Calculated properties

Formula & Space group & Case & Functional & Remark & top zone-centre optical mode [cm⁻¹] \\
\hline
tetragonal Ag$_{2}$TeI$_{4}$ & I4/m & (100) biaxial strain, ε = +0.8% & DFT-HSE06 & without LO-TO splitting & 130 \\
orthorhombic Au$_{3}$Cu$_{5}$ & Cmmm & at a pressure of 12 GPa & PET-MAD-S 1.6 (machine-learned potential) & without LO-TO splitting & 241 \\